| compound | symmetry | theory | mean spins with what they induce (Rh) [μB] |
|---|---|---|---|
| Fr2RhO3 | Cmcm | r²SCAN+rVV10 | 1 |